formula	symmetry	system	method	result
NbRhNi2	Pmmn	-	HSE06	calculated VBM–CBM gap 0.00 eV
AuCu4In	F-43m	neutral gold on the indium site (AuIn), 24-atom cell, from the pure elements	MACE-MPA-0 (machine-learned potential)	E_form 0.26 eV